rev-vdW-DF2 predicts that SnPbSTe (R3m, no. 160) (under 1.5 GPa pressure) (remark: doubtful) has a shortest Pb–neighbor distance in the first coordination shell of 2.969 Å and a first-shell Pb bond distance (max.) of 3.193 Å.
DFT (r2SCAN) predicts that Cu2PbO2 (C2/c, no. 15) has a shortest Pb–neighbor distance in the first coordination shell of 2.278 Å and a first-shell Pb bond distance (max.) of 2.492 Å.
DFT (LDA) predicts that Pb2ZrSnO6 (R3m, no. 160) (remark: doubtful) has a shortest Pb–neighbor distance in the first coordination shell of 2.428 Å.
DFT-PBEsol predicts that ScPb2NbO6 (Amm2, no. 38) (+2% biaxial strain in (001), no Poisson relaxation) (remark: doubtful) has a shortest Pb–neighbor distance in the first coordination shell of 2.367 Å.